Computed values

When a neutral vacancy on the arsenic sublattice (V_As) (site 1 of 2) in In6P2As3Sb (P2/m) (24-atom simulation cell) is calculated with HSE12, the near-Fermi-level density of states (DOS, window half-width ≈ 0.4 eV) is 0.277 states/eV per atom.
We ran EV93 on a neutral vacancy on the nickel sublattice (V_Ni) in Hf2NiSi2 (C2/m) (30-atom simulation cell) (remark: doubtful: the average over energy may be far from the value at the Fermi level itself, and can even change the other way) and found that its near-Fermi-level density of states (DOS, window half-width ≈ 0.4 eV) is 0.478 states/eV per atom.
When a neutral vacancy on the palladium sublattice (V_Pd) (site 2 of 5) in Pd14AuBi (P4/mmm) (32-atom simulation cell) is calculated with r2SCAN meta-GGA, the near-Fermi-level density of states (DOS, window half-width ≈ 0.4 eV) is 1.239 states/eV per atom.
We ran TPSS on Mo4Pd5Pt3 (C2) and found that its near-Fermi-level density of states (DOS, window half-width ≈ 0.4 eV) is 0.646 states/eV per atom.
We ran HSE06 hybrid DFT on neutral antisite palladium on the bismuth sublattice (Pd_Bi) in Pd6CuBi (P4/mmm) (32-atom simulation cell) and found that its near-Fermi-level density of states (DOS, window half-width ≈ 0.4 eV) is 0.657 states/eV per atom.
When Mg2RhAu (Fm-3m) is calculated with WC, the near-Fermi-level density of states (DOS, window half-width ≈ 0.4 eV) is 0.391 states/eV per atom.
When MnCu2In (Fm-3m) is calculated with DFT (PBEsol), the near-Fermi-level density of states (DOS, window half-width ≈ 0.4 eV) is 0.376 states/eV per atom, the spin polarization around the Fermi energy is -17.82 % and the max. atomic spin moment m_s is 3.610 Bohr magnetons.
When ζ′-Au5Sn is calculated with DFT (PBEsol), the near-Fermi-level density of states (DOS, window half-width ≈ 0.4 eV) is 0.271 states/eV per atom.